First-principles data

formula; method; remark; result
HfHF3 + H2 → HfH2F2 + HF (gas-phase protonolysis); ωB97M-V//ωB97X-D3(BJ); this method missed its lab check on transition metals' reaction enthalpies; "ΔH of reaction at 298 K 217.8 kJ/mol; reaction free energy ΔG at 100 °C and 1 bar 208.8 kJ/mol; reaction free energy ΔG at 200 °C and 1 bar 206.6 kJ/mol; reaction free energy ΔG at 300 °C and 1 bar 204.5 kJ/mol; reaction free energy ΔG at 400 °C and 1 bar 202.5 kJ/mol"
Zr(CH3O)2Cl2 + CH3OH → Zr(CH3O)3Cl + HCl (gas-phase protonolysis); PW6B95-D3(BJ)//ωB97X-D3(BJ); the same calculation in ωB97M-V missed its lab check on transition metals' reaction enthalpies; ΔH of reaction at 298 K 24.2 kJ/mol
the gas-phase ligand exchange In(C2H5)2Cl + Zn(C2H5)2 → In(C2H5)3 + Zn(C2H5)Cl; PW6B95-D3(BJ)//ωB97X-D3(BJ); not checked against measurements; ΔH of reaction at 298 K 7.4 kJ/mol
the gas-phase ligand exchange Sb(N(CH3)2)3 + SiH2Cl2 → Sb(N(CH3)2)2Cl + SiH2ClN(CH3)2; PBE0-D3(BJ)//ωB97X-D3(BJ); not checked against measurements; ΔH of reaction at 298 K -63.3 kJ/mol